Computed values

## As2CoMnSb2 in Pm, P = 8 GPa
DFT (LDA) results
net magnetization: 0.11 Bohr magnetons per atom

## lead(II) oxide (PbO), 2D sheet
DFT (PBE) results
electron affinity (EA): 1.86 eV

## Al3AsSb2 in I-4m2
SCAN results
ΔEf: -0.31 eV per atom

## ordered Cd0.25Zn0.75S0.875Se0.125 in P3m1, ε_biax = +0.8% in the (0001) plane
PET-OMAD-S (machine-learned potential) results
elastic strain energy: 1.084 meV atom⁻¹
mean in-plane normal stress in the tension-positive convention: 1.021 GPa

## HfO4Pb in P-4m2
PET-OMat-S (machine-learned potential) results
cell volume per atom: 12.4 Å³ per atom

## CoNiPt2 in Cmmm, ε_biax = +1% in the (010) plane
DFT (LDA) results
N(E) within ~0.2 eV of EF: 1.402 states/eV per atom
average band velocity magnitude at EF: 2.799 10⁵ m/s
spin polarization near the Fermi level: -50.68 %
maximum local spin moment: 1.775 μ_B

## SSeZr, 2D sheet
DFT (PBEsol) results
me*: 0.40 m0

## Ba3O9TiZr2 in P4/mmm
rigid-ion Morse (force field) results
cell volume per atom: 14.2 Å³ per atom